1. orthorhombic Mn2CrCl6 (Pnnm, orthorhombic), element: Cr: r2SCAN+U+V (U and V by linear response) fundamental gap from Hubbard-corrected r2SCAN (r2SCAN+U+V) 4.04 eV
2. trigonal V8O7F2 (P-3m1, trigonal), element: V: r2SCAN+U+V (U and V by linear response) fundamental gap from Hubbard-corrected r2SCAN (r2SCAN+U+V) 4.65 eV
3. CrVCl4 (C2/c), element: V: r2SCAN+U+V (U and V by linear response) fundamental gap from Hubbard-corrected r2SCAN (r2SCAN+U+V) 3.71 eV
4. monoclinic Ba2MnIF5 (C2/m, monoclinic), element: Mn: r2SCAN+U+V (U and V by linear response) fundamental gap from Hubbard-corrected r2SCAN (r2SCAN+U+V) 5.02 eV
5. monoclinic Co3MnF12 (C2/c, monoclinic), element: Mn: r2SCAN+U+V (U and V by linear response) fundamental gap from Hubbard-corrected r2SCAN (r2SCAN+U+V) 2.93 eV